At the EAM (force field) level, Ta<sub>8</sub>Co [I4/mmm] shows a K<sub>0</sub> of 175 GPa.

At the DFT-PBEsol level, rhombohedral La<sub>2</sub>CoMnO<sub>6</sub> shows a K<sub>0</sub> of 180 GPa.